Simulation summary

Q: What does scalar-relativistic r²SCAN give for the isolated neutral Li–Os diatomic system (lowest electronic state found, head-on collision, by centre-of-mass energy) (remark: not checked against measurements)?
A: The distance of closest approach at 300 eV is 0.535 Å, the distance of closest approach at 1000 eV is 0.3516 Å and the distance of closest approach at 3000 eV is 0.2206 Å.